Calculated properties

Al$_{2}$MoF$_{9}$ [P-3m1]
functional: r2SCAN+U
mean spins with what they induce (Mo): 3 μB

Rb$_{2}$MgVF$_{6}$ [Fm-3m]
functional: r2SCAN+U
mean spins with what they induce (V): 3 μB

CrSbS3 [P21/m]
functional: r2SCAN+rVV10
mean spins with what they induce (Cr): 3 μB

K$_{2}$Fe(AsO$_{4}$)$_{2}$ [P-3]
functional: r2SCAN+U
mean spins with what they induce (Fe): 4 μB